Simulation summary

Cs$_{2}$SnBr$_{3}$Cl$_{3}$ (Fmm2) was studied in rSCAN, where its heat of formation equals -1.7 eV/atom. ordered In$_{0.4}$Ga$_{0.6}$P (R3m) was studied in PET-OMAD-S+D3(BJ) (machine-learned potential), where its heat of formation equals -0.3 eV/atom. ordered LiAgSnSb$_{0.5}$As$_{1.5}$ (Fmm2) was studied in PET-OMat-S (machine-learned potential), where its heat of formation equals -0.2 eV/atom. Cd3Al2SnO8 (Cm) was studied in DFT-PBE, where its heat of formation equals -1.8 eV/atom. ordered InSb$_{0.25}$P$_{0.75}$ (P$\bar{4}$3m) was studied in PBE+D3, where its heat of formation equals -0.2 eV/atom. As measured, BiOCl (P4/nmm) has a formation enthalpy of -369 kJ/mol (tetragonal). Within PBE+D4, matlockite-type bismuth oxychloride is found to have a heat of formation of -1.4 eV/atom. NaH$_{3}$SeO$_{5}$ (Cc) was studied in DFT-PBEsol, where its heat of formation equals -1.1 eV/atom. Fe$_{2}$PtNi$_{9}$ (P4/mmm) was studied in DFT (r2SCAN) (remark: doubtful: it includes the strain energy of another functional's geometry), where its heat of formation equals -0.1 eV/atom. PbSnTe$_{2}$ (R$\bar{3}$m) was studied in SevenNet-l3i5 (machine-learned potential), where its heat of formation equals -0.4 eV/atom. TiBr$_{2}$Cl$_{2}$ (C2) was studied in PBE+D3(BJ), where its heat of formation equals -1.5 eV/atom. MoReS$_{2}$Te$_{2}$ (Imm2) was studied in DFT-PBE, where its heat of formation equals -0.5 eV/atom. GeSb$_{2}$S$_{4}$ (R3m) was studied in DFT (r2SCAN) (remark: doubtful: it includes the strain energy of another functional's geometry), where its heat of formation equals -0.2 eV/atom.